DFT (r2SCAN) predicts that Ba3ScAl2O9 (P-3m1, #164) (on the lattice of Ba3ScFe2O9) has a mean distance to the nearest neighbour of 2.111 Å and a mean distance from the Al site to its 6 nearest neighbours of 1.937 Å. DFT (PBEsol) gives VCo5Ga6 (Immm, #71) (+2% biaxial strain in the (010) plane) a lattice constant a of 4.115 Å, a lattice constant b of 5.698 Å, a lattice constant c of 12.35 Å, a density of 8.762 g/cm³, a mean distance to the nearest neighbour of 2.470 Å and a shortest distance from V to its first shell of neighbours of 2.546 Å. rVV10 predicts that TiWS3Se (R3m) has an energy of formation of -0.98 eV/atom. SevenNet-0 (machine-learned potential) predicts that Mn3HgS2Se2 (R3m, #160) (remark: without LO-TO splitting) has a top optical phonon of 275 cm-1.